compound  space group  case  functional  remark  result
Nb2W2CN3  Pm  -  HSE06  doubtful: it includes the strain energy of another functional's geometry  formation energy -0.70 eV per atom
Mg2Zn2SnGeO8  C2/m  -  HSE06  -  volume 10.9 Å³ per atom
ErPtBi  F-43m  -1% biaxial strain in the (001) plane  r2SCAN  -  net magnetic moment 0.97 μB per atom
CaCuF6  R-3  -0.8% biaxial strain in the (0001) plane  r2SCAN  doubtful: two programs disagree under PBEsol  lattice constant a 4.976 Å
La2Te2S  R-3m  -  vdW-DF2  -  lowest optical phonon at the zone centre (negative if imaginary) 45.02 cm⁻¹
Cu3Ni3Sn2  Fmmm  +3% biaxial strain in the (100) plane  PET-OMat-S (machine-learned potential)  without LO-TO splitting  highest zone-center phonon frequency 238 cm⁻¹
Cs2MnI5Br  I4mm  -  MS-PBEl  -  largest spin moment on one atom 3.385 μB
MgZnS2  Cm  -  HSE06  -  volume 21.3 Å³ per atom